Simulation summary

RPBE gives diffusion of the pair of substitutional Cl and a vacancy on Al sites along the Σ5 (310)[001] symmetric tilt grain boundary in CsCl-type IrAl (remark: not checked against measurements) a defect formation energy at the boundary minus that of the same defect in bulk IrAl of -2.03 eV.